Computed values

Crystal	Symmetry	Case	experiment	Theory	Remark	Result
TlCu2PSe3	P213	-	-	r2SCAN+rVV10	-	B$_{0}$ 26 GPa
(001)-oriented Ti$_{4}$TaC$_{5}$ surface	No. 87	-	-	DFT (r2SCAN)	on (001), N next to Ta, H to C	r²SCAN co-adsorption energy of adjacent NH$_{3}$ fragments -0.22 eV
(110)-oriented AlPa$_{2}$TaN$_{6}$ surface	No. 14	-	-	DFT (r2SCAN)	-	surface formation energy 1.61 J m⁻²
InW2O6	Ima2	-	-	DFT (r2SCAN)	-	magnetization M 0.00 Bohr magnetons per atom
Ti6InGa2	C2/m	-	-	DFT (r2SCAN)	-	modulus of elasticity in shear 63 GPa; E 160 GPa
rock-salt ScN	-	-	band gap = 0.9 eV	r2SCAN+rVV10	-	calculated bandgap 0.30 eV
InAlO3	P63/mmc	-	-	HISS	-	calculated E$_{g}$ (HISS) 5.15 eV; calculated difference between the lowest direct and fundamental band gaps (E$_{dir}$ − E$_{g}$) in HISS 0.34 eV
(170)-oriented CoNi$_{2}$B$_{3}$ surface	No. 63	-	-	DFT (r2SCAN)	-	surface formation energy 2.35 J m⁻²
Ra$_{2}$N	No. 186	-	-	r2SCAN+rVV10	-	ρ 6.77 g cm⁻³; energy above the lowest-energy combination of other phases -52 meV atom⁻¹; cohesive energy of the solid 3.14 eV per atom; N(E$_{F}$) 0.51 per eV per atom
LiGe$_{10}$MoTe$_{8}$Se$_{4}$	No. 156	-	-	r2SCAN+rVV10	-	B$_{0}$ 35 GPa
Hg$_{5}$Ta$_{2}$Te$_{2}$S$_{2}$	No. 164	-	-	DFT (r2SCAN)	the magnetic order is undecided	largest atom-resolved magnetic moment 0.31 μB; μ_0M_s 0.06 T; modulus of the electron spin polarization P(E$_{F}$) 43 %; E(lowest non-FM order) − E(FM) 2 meV per magnetic atom
La5Th3Ge6	P1	(011) surface	-	DFT (r2SCAN)	-	surface formation energy 1.07 J m⁻²
(023)-oriented Sc$_{2}$TiO$_{5}$ surface	No. 36	-	-	DFT (r2SCAN)	-	surface formation energy 1.05 J m⁻²
Rh$_{8}$Sn$_{32}$H	No. 3	no spin	-	DFT (r2SCAN)	-	volume per atom 22.8 Å³ per atom
Hf$_{29}$TiO$_{32}$N$_{18}$	No. 8	-	-	DFT (r2SCAN)	-	ρ 8.98 g cm⁻³; energy above the lowest-energy combination of other phases 31 meV atom⁻¹; cohesive energy of the solid 7.60 eV per atom
YNiSb$_{2}$	No. 129	-	-	DFT (r2SCAN)	-	magnetization M 0.00 Bohr magnetons per atom